Computed values

Calculations on Mn2AlPd9 (space group P-3m1) with PBEsol yield a ΔH_mix relative to MnPd3 (Pm-3m) and AlPd3 (Pm-3m) of -3.491 meV per atom, a Poisson's ratio (Voigt–Reuss–Hill average) of 0.337, a v_L (polycrystal) of 5.106 km s⁻¹, a polycrystalline transverse sound velocity of 2.530 km s⁻¹ and a Debye temperature from elastic wave velocities of 348.7 K.